Calculated properties

[HSE] LuSc3S3O4 (space group Amm2): average distance from Sc to its 4 nearest neighbors = 2.104 Å
[r²SCAN] ScGaN₂ (space group #1): average distance from Sc to its 4 nearest neighbors = 2.086 Å